DFT results

Q: What does r²SCAN give for RhCo₂S₄ in Imma?
A: The pressure coefficient of the band gap dE_g/dP is -35.3 meV/GPa, the calculated derivative of the band gap with respect to ln V is 3.74 eV, the calculated rate of change of the minimum vertical gap with the natural logarithm of volume is 3.03 eV, the logarithmic derivative of the magnetic moment with respect to volume is 1.05 and the bulk modulus −V(∂P/∂V) is 106 GPa.

Q: What does r²SCAN give for Zn₃FeZr₂ in R-3m?
A: The main component V_zz of the EFG tensor at Zr is 2.69 ×10²¹ V/m², the EFG asymmetry parameter η at the Zr site is 0.00, the Zr quadrupolar coupling constant C_Q (absolute value) is 11.4 MHz, the highest NQR transition frequency for Zr is 3.43 MHz, the main component V_zz of the EFG tensor at Fe is -0.47 ×10²¹ V/m² and the EFG asymmetry parameter η at the Fe site is 0.00.

Task: estimate the r²SCAN result for Pa₃CaBa₄O₁₂ in Im-3m.
Answer: volume 17.5 A^3/atom

Q: What does r²SCAN give for NiRhSn2 in Pnnm?
A: The formation energy per atom is -0.34 eV per atom.

Task: estimate the r²SCAN result for MgZnGe in Pnma.
Answer: reflectance at a wavelength of 450 nm 66 %, reflectance at a wavelength of 550 nm 59 %, reflectance at a wavelength of 633 nm 56 % and reflectance at a wavelength of 650 nm 56 %

Q: What does r²SCAN give for Ca2Au4Ga3Sn in P-4m2?
A: The ε_2 at 3 eV excluding the intraband (Drude) term is 7.8 and the ε_2 at 5 eV excluding the intraband (Drude) term is 6.2.

Q: What does r²SCAN give for Ga₃Pb₃SbSi₂O₁₄ in P321?
A: The calculated density is 6.63 g cm⁻³.

Task: estimate the r²SCAN result for AlRuMnMo in F-43m.
Answer: formation energy per atom -0.24 eV per atom